Simulation summary

crystal & space group & method & result \\
\hline
K2TlTeS & P21/m & r²SCAN+rVV10 & ε′(633 nm) 5.1; imaginary relative permittivity (2nk) at 633 nm 1.3 \\
CoPtSn4 & R-3m & r2SCAN & mean atoms-in-molecules (AIM) charge on Co -0.50 e; mean atoms-in-molecules (AIM) charge on Pt -1.32 e; mean atoms-in-molecules (AIM) charge on Sn 0.46 e \\
Pt4V & I4/m & r2SCAN & resistivity–mean free path product along the worst axis 12.1 ×10⁻¹⁶ Ω m² \\
Al4Au4La & P42/nmc & r2SCAN & total DOS at the Fermi energy calculated with SOC 0.37 per eV per atom \\
Zr3TiF15 & C2/c & r²SCAN+U & magnetic moment 0.05 μ_B/atom \\
CScTeY & P-3m1 & r2SCAN & L* value 67; a* value 0.00; color parameter b* 9; C* 9 \\
Sr2InGeS5 & Cmc21 & r2SCAN & cell volume per atom 23.7 Å3/atom \\
CuGaI4 & I-4 & r²SCAN+rVV10 shifted to the HSE06 gap & n(E ⊥ c) at 589 nm 2.31; refractive index for 589 nm light polarised parallel to the c-axis 2.37 \\